SrPdTl2 (Cmcm) by DFT-r2SCAN => elastic stiffness C44 17.9 GPa, elastic stiffness C55 38.0 GPa, elastic stiffness C66 15.2 GPa
TiZn (Pmma) by DFT-r2SCAN => magnetization M 0.00 μB/atom
Mg3Au2Pb (P4/mmm) by DFT-r2SCAN => nearest-neighbour Mg–Au distance 2.83 angstrom, shortest Pb–Pb distance 3.31 angstrom
RbB3H8 (Cmcm) by r2SCAN with spin–orbit coupling => VB spin splitting 0.00 meV, valence-band spin-splitting strength αv 0.00 eV Å, magnitude of the conduction-band spin splitting 0.00 meV, spin-splitting coefficient αCB 0.00 eV Å
Sn2BiSb2 (R-3m), 119Sn Mössbauer spectrum by r2SCAN+rVV10 => Sn Mössbauer isomer shift with respect to CaSnO3 or SnO2 2.54 mm/s, Sn quadrupole splitting 0.19 mm/s, Vzz at the Sn nucleus -2.27 ×10²¹ V/m², asymmetry parameter η of the Sn EFG tensor 0.00
Mg3Hf2TiN6 (C2/m) by r2SCAN with spin–orbit coupling => VB spin splitting 0.00 meV, valence-band spin-splitting strength αv 0.00 eV Å, magnitude of the conduction-band spin splitting 0.00 meV, spin-splitting coefficient αCB 0.00 eV Å
Ru2Sn3 (Pcca) by DFT-r2SCAN => 400–700 nm absorption cross section per volume of a sphere in water in the small-particle limit 9.0 μm²/μm³, 700–1350 nm absorption cross section per volume of a sphere in water in the small-particle limit 2.2 μm²/μm³
Sr2BiSnS5 (Cmc21) by r2SCAN+rVV10 => Sr 4d PDOS at EF (states/eV/Sr atom) 0.041, Bi 6s PDOS at EF (states/eV/Bi atom) 0.002, Bi 6p PDOS at EF (states/eV/Bi atom) 0.51, Sn 5s PDOS at EF (states/eV/Sn atom) 0.17, Sn 5p PDOS at EF (states/eV/Sn atom) 0.070, S 3p PDOS at EF (states/eV/S atom) 0.081